First-principles data

Crystal; System; Method; Remark; Segregation energy from its most stable site in bulk Mo (negative if bound) (most stable site) [eV]
Ti at the Σ3 (110) twist grain boundary in bcc Mo; 1.19 solute atoms per nm²; PBEsol; "the same calculation in r2SCAN missed its lab check; the solute's site lies off the boundary plane"; 0.12